DFT results

crystal & symmetry & system & theory & remark & result \\
\hline
rutile SnO$_2$ & - & gold substituting for tin, in its lowest form at each charge & DD-r²SCAN & the spin is unsure; the supercell may bias an open shell's anisotropy; not checked against measurements & slope of the formation energy with tensile biaxial strain in the (001) plane (charge -1, Fermi level at the valence band top) -76 meV/%; slope of the formation energy with tensile strain under uniaxial stress along [100] (charge -1, Fermi level at the valence band top) -15 meV/% \\
beta-Ga$_2$O$_3$ & C2/m, #12 & hafnium substituting for gallium complexed with calcium substituting for gallium, in its lowest form at each charge & DD-r²SCAN & the supercell may bias an open shell's anisotropy; not checked against measurements & slope of the formation energy with tensile biaxial strain in the (001) plane (charge +1, Fermi level at the valence band top) -367 meV/%; slope of the formation energy with tensile strain under uniaxial stress along [100] (charge +1, Fermi level at the valence band top) -81 meV/% \\
ordered Hf$_{0.5}$Zr$_{0.5}$O$_2$ & Pc, #7 & tantalum substituting for hafnium complexed with aluminum substituting for hafnium, an ordered alloy, in its lowest form at each charge & DD-r²SCAN & the supercell may bias an open shell's anisotropy; not checked against measurements & slope of the formation energy with tensile biaxial strain in the (001) plane (charge -1, Fermi level at the valence band top) 69 meV/%; slope of the formation energy with tensile strain under uniaxial stress along [100] (charge -1, Fermi level at the valence band top) 16 meV/% \\
alpha-quartz SiO$_2$ & - & copper in an interstitial position complexed with gallium substituting for silicon, in its lowest form at each charge & DD-r²SCAN & the supercell may bias an open shell's anisotropy; not checked against measurements & slope of the formation energy with tensile biaxial strain in the (001) plane (charge +1, Fermi level at the valence band top) -98 meV/%; slope of the formation energy with tensile strain under uniaxial stress along [100] (charge +1, Fermi level at the valence band top, minimum over orientations) -91 meV/%; slope of the formation energy with tensile strain under uniaxial stress along [100] (charge +1, Fermi level at the valence band top, maximum over orientations) -16 meV/% \\
zircon-type HfSiO$_4$ & - & silicon vacancy complexed with titanium substituting for hafnium, in its lowest form at each charge & DFT-r2SCAN & the supercell may bias an open shell's anisotropy; not checked against measurements & slope of the formation energy with tensile biaxial strain in the (001) plane (charge -1, Fermi level at the valence band top) 12 meV/%; slope of the formation energy with tensile strain under uniaxial stress along [100] (charge -1, Fermi level at the valence band top, minimum over orientations) -22 meV/%; slope of the formation energy with tensile strain under uniaxial stress along [100] (charge -1, Fermi level at the valence band top, maximum over orientations) 34 meV/% \\
argutite (GeO$_2$) & - & gold substituting for germanium, in its lowest form at each charge & DFT-r2SCAN & the supercell may bias an open shell's anisotropy; not checked against measurements & slope of the formation energy with tensile biaxial strain in the (001) plane (charge 0) -204 meV/%; slope of the formation energy with tensile strain under uniaxial stress along [100] (charge 0) -54 meV/% \\
cubic Sc$_2$O$_3$ & Ia$\bar{3}$, #206 & nitrogen substituting for oxygen complexed with fluorine substituting for oxygen, in its lowest form at each charge & DFT-HSE06 & the supercell may bias an open shell's anisotropy; not checked against measurements & slope of the formation energy with tensile biaxial strain in the (001) plane (charge -1, Fermi level at the valence band top, minimum over orientations) -99 meV/%; slope of the formation energy with tensile biaxial strain in the (001) plane (charge -1, Fermi level at the valence band top, maximum over orientations) -76 meV/%; slope of the formation energy with tensile strain under uniaxial stress along [110] (charge -1, Fermi level at the valence band top, minimum over orientations) -49 meV/%; slope of the formation energy with tensile strain under uniaxial stress along [110] (charge -1, Fermi level at the valence band top, maximum over orientations) -9 meV/% \\
beta-Si$_3$N$_4$ & - & germanium substituting for silicon complexed with boron substituting for silicon, in its lowest form at each charge & DFT-r2SCAN & the supercell may bias an open shell's anisotropy; not checked against measurements & slope of the formation energy with tensile biaxial strain in the (001) plane (charge 0) 11 meV/%; slope of the formation energy with tensile strain under uniaxial stress along [100] (charge 0, minimum over orientations) -8 meV/%; slope of the formation energy with tensile strain under uniaxial stress along [100] (charge 0, maximum over orientations) 16 meV/% \\